DFT results

| crystal | symmetry | case | method | ionization energy [eV] |
|---|---|---|---|---|
| InAlAs2 | R3m | (11-20) surface | r2SCAN+rVV10 | 5.32 |